{"compound": "tetragonal ordered Rb0.5Cs0.5Au2P", "space_group": "I-4m2", "method": "DFT (LDA)", "cell volume per atom [Å3/atom]": 30}
{"compound": "orthorhombic C3S2 (carbon subsulfide)", "space_group": "Cmce", "system": "at p = 2 GPa", "method": "HSE06+D3", "remark": "without LO-TO splitting", "highest phonon wavenumber at q = 0 (without LO–TO splitting) [cm^-1]": 2239}
{"compound": "monoclinic BaNb2O6 (barium metaniobate)", "space_group": "C2/m", "method": "SOGGA", "remark": "without LO-TO splitting", "highest phonon wavenumber at q = 0 (without LO–TO splitting) [cm^-1]": 840}
{"compound": "Sc3MoSn2N2", "space_group": "P3m1", "method": "MACE-MPA-0 (machine-learned potential)", "remark": "without LO-TO splitting", "highest phonon wavenumber at q = 0 (without LO–TO splitting) [cm^-1]": 430}